First-principles data

Crystal & Case & Method & Remark & Result \\
\hline
threefold-coordinated N with a dangling bond (bonded to two Si and one Ga) near Si$_3$N$_4$/GaN interfaces on polar GaN faces & amorphous Si$_3$N$_4$ on GaN(0001) (Ga face), interface no. 1, 1.3 Å from the interface into the Si$_3$N$_4$ & r²SCAN & one site in one model; one charge is only metastable; the glass itself may hold the carrier; the carrier is trapped on other atoms nearby; involves a charge at which the stack's own anions bond to each other; the same calculation in HSE06 missed its lab check & E(+1/0) − E$_V$, with E$_V$ of GaN 0.27 eV \\
C replacing N near the interface between an Al$_2$O$_3$ overlayer and GaN(0001) & Ga-face GaN(0001)/Al$_2$O$_3$, interface no. 1, 4.1 Å on the GaN side & TASK & one site in one model; the same calculation in HSE06 missed its lab check & E(0/-1) − E$_V$, with E$_V$ of GaN 0.36 eV \\
an O vacancy with added H near the interface of SiO2 on the polar faces of GaN & 1.4 Å into the amorphous SiO2 from interface 2, the N face, (000-1), of GaN against SiO2 & HISS & one site in one model; a metastable level in HSE06; the passivant doesn't stay bonded at the defect; a nearby site is lower; a lower state of another sort isn't counted; includes a wider rearrangement of the stack; the same calculation in HSE06 missed its lab check & E(+3/+2) − E$_V$, with E$_V$ of GaN 2.81 eV \\
O_i near the Al$_2$SiO$_5$/GaN(0001) interface & 5.4 Å into the GaN from interface 2, the N face, (000-1), of GaN against Al2SiO5, bonded to 4 Ga at charge +2, bonded to 3 Ga at charge -2 & HSE06 & one site in one model; one charge is only metastable; this method missed its lab check & E(0/-1) − E$_V$, with E$_V$ of GaN 3.59 eV; (0/-1) charge transition level below the CBM of GaN -0.38 eV; trap energy E$_T$ − E$_V$ for the 0/-1 transition, with respect to the a-Al$_2$SiO$_5$ valence band 4.54 eV; separation between the amorphous Al$_2$SiO$_5$ conduction-band edge and the 0/-1 trap level, E$_C$ − E$_t$ 1.17 eV \\